[B3LYP-D4/C-PCM] first intermediate in the aqueous cleavage of the In-O bond of In(OH)2(H2O)-OIn(OH)2(H2O) (a cluster model of In2O3) by oxalic acid, 3 further explicit waters, etchant at 1 mol/L, a path on which the metal first binds the new group; at this point: with the bond whole and a new group other than water on the metal: In-O distance (bond to the leaving group) = 2.191 Å
[B3LYP-D4/C-PCM] third transition state in the aqueous cleavage of the In-O bond of In(OH)2(H2O)-OZn(OH)(H2O)2 (a cluster model of an oxide of In, Ga, Zn or Sn, such as IGZO or ITO) by oxalic acid, 3 further explicit waters, etchant at 1 mol/L, a path on which the metal first binds the new group; at this point: In-O breaks: In-O distance (bond to the leaving group) = 3.293 Å, magnitude of the imaginary frequency = 69 cm-1
[B3LYP-D4/C-PCM] first transition state in the aqueous cleavage of the In-O bond of In(OH)F(H2O)-OIn(OH)2(H2O) (a cluster model of In2O3) by H2O2 (keeping its O-O bond), 3 further explicit waters, etchant at 1 mol/L, a path on which the metal first binds the new group; at this point: In-O forms: In-O distance (bond to the leaving group) = 2.127 Å, magnitude of the imaginary frequency = 58 cm-1, In-O distance (forming bond) = 3.201 Å, angle between the forming bond and the bond to the leaving group = 69 degrees
[B3LYP-D4/C-PCM] the second transition state in the aqueous cleavage of the In-O bond of [In(OH)3-OSi(OH)3]⁻ (a cluster model of a silicate of In) by H3PO4, 3 further explicit waters, etchant at 1 mol/L, a path on which the metal first binds the new group; at this point: H transfer: In-O distance (bond to the leaving group) = 2.241 Å, magnitude of the imaginary frequency = 740 cm-1
[B3LYP-D4/C-PCM] intermediate in the aqueous cleavage of the In-O bond of In(OH)2(H2O)-OGa(OH)2(H2O) (a cluster model of an oxide of In, Ga, Zn or Sn, such as IGZO or ITO) by HF with H3O⁺, 3 further explicit waters, etchant at 1 mol/L, its parts already together, a path on which the metal first binds the new group; at this point: with the bond whole and a new group other than water on the metal: In-O distance (bond to the leaving group) = 2.156 Å, In-F distance (new bond) = 2.043 Å, angle between the new bond and the bond to the leaving group = 173 degrees
[B3LYP-D4/C-PCM] the second transition state in the aqueous cleavage of the In-O bond of In(OH)2(H2O)-OIn(OH)2(H2O) (a cluster model of In2O3) by HF, 3 further explicit waters, etchant at 1 mol/L, a path on which the metal first binds the new group; at this point: In-O breaks: In-O distance (bond to the leaving group) = 2.953 Å, magnitude of the imaginary frequency = 100 cm-1
[B3LYP-D4/C-PCM] second transition state in the aqueous cleavage of the In-O bond of In(OH)2(H2O)-OIn(OH)2(H2O) (a cluster model of In2O3) by acetic acid, 3 further explicit waters, etchant at 1 mol/L, a path on which the metal first binds the new group; at this point: In-O forms and In-O breaks: In-O distance (bond to the leaving group) = 2.895 Å, magnitude of the imaginary frequency = 90 cm-1, In-O distance (forming bond) = 2.322 Å, angle between the forming bond and the bond to the leaving group = 142 degrees
[B3LYP-D4/C-PCM] third transition state in the aqueous cleavage of the In-O bond of In(OH)2(H2O)-OZn(OH)(H2O)2 (a cluster model of an oxide of In, Ga, Zn or Sn, such as IGZO or ITO) by HF2⁻, 3 further explicit waters, etchant at 1 mol/L, a path on which the metal first binds the new group; at this point: 2 H transfers: In-O distance (bond to the leaving group) = 2.313 Å, magnitude of the imaginary frequency = 625 cm-1
[B3LYP-D4/C-PCM] TS1 structure on the aqueous-phase pathway for In–O scission of InF2(H2O)-OIn(OH)2(H2O) (a molecular model of In2O3) by the HF2⁻ anion, 3 further explicit waters, etchant at 1 mol/L, a path on which the metal first binds the new group; at this point: In-F forms: In-O distance (bond to the leaving group) = 2.120 Å, magnitude of the imaginary frequency = 91 cm-1, In-F distance (forming bond) = 2.948 Å, angle between the forming bond and the bond to the leaving group = 75 degrees
[B3LYP-D4/C-PCM] second activated complex formed as HF acts with H3O⁺ to break the In–O bond of In(OH)2(H2O)-OIn(OH)2(H2O) (a cluster mimicking In2O3) in aqueous solution, 3 further explicit waters, etchant at 1 mol/L, its parts already together, a path on which the metal first binds the new group; at this point: In-O breaks and H transfer: In-O distance (bond to the leaving group) = 2.997 Å, magnitude of the imaginary frequency = 120 cm-1
[B3LYP-D4/C-PCM] first transition state for In–O bond cleavage in InF2(H2O)-OIn(OH)2(H2O) (In2O3 cluster model) by HF in water, 3 further explicit waters, etchant at 1 mol/L, a path on which the metal first binds the new group; at this point: In-F forms: In-O distance (bond to the leaving group) = 2.116 Å, magnitude of the imaginary frequency = 99 cm-1, In-F distance (forming bond) = 2.927 Å, angle between the forming bond and the bond to the leaving group = 76 degrees
[B3LYP-D4/C-PCM] first intermediate in the aqueous cleavage of the In-O bond of In(OH)2(H2O)-OIn(OH)2(H2O) (a cluster model of In2O3) by H2O2 (keeping its O-O bond), 3 further explicit waters, etchant at 1 mol/L, a path on which the metal first binds the new group; at this point: with the bond whole and a new group other than water on the metal: In-O distance (bond to the leaving group) = 2.168 Å
[B3LYP-D4/C-PCM] first transition state for In-O bond cleavage by HF with H3O⁺ in the In2O3 cluster model In(OH)2(H2O)-OIn(OH)2(H2O) in water, 3 further explicit waters, etchant at 1 mol/L, its parts already together, a path on which the metal first binds the new group; at this point: In-F forms: In-O distance (bond to the leaving group) = 2.097 Å, magnitude of the imaginary frequency = 108 cm-1, In-F distance (forming bond) = 2.769 Å, angle between the forming bond and the bond to the leaving group = 74 degrees
[B3LYP-D4/C-PCM] second transition state in the aqueous cleavage of the In-O bond of In(OH)2(H2O)-OIn(OH)2(H2O) (a cluster model of In2O3) by oxalic acid, 3 further explicit waters, etchant at 1 mol/L, a path on which the metal first binds the new group; at this point: In-O forms: In-O distance (bond to the leaving group) = 2.177 Å, magnitude of the imaginary frequency = 37 cm-1, In-O distance (forming bond) = 3.238 Å, angle between the forming bond and the bond to the leaving group = 77 degrees
[ωB97X-D3(BJ)] gaseous InOBr, name: bromooxoindium: In-O distance = 1.822 Å, In-Br distance = 2.383 Å, Br-In-O angle = 180 degrees
[B3LYP-D4/C-PCM] second intermediate in the aqueous cleavage of the In-O bond of In(OH)2(H2O)-OSn(OH)3 (a cluster model of an oxide of In, Ga, Zn or Sn, such as IGZO or ITO) by H2O2 (keeping its O-O bond), 3 further explicit waters, etchant at 1 mol/L, a path on which the metal first binds the new group; at this point: with the bond whole and a new group other than water on the metal: In-O distance (bond to the leaving group) = 2.185 Å